Simulation summary

compound	symmetry	case	method	density of states within about 0.2 eV of the Fermi level [states/eV per atom]
Pb3Se2Te2Zn	No. 25	at the lattice parameters of Hg3ZnSe2Te2	r2SCAN	0.330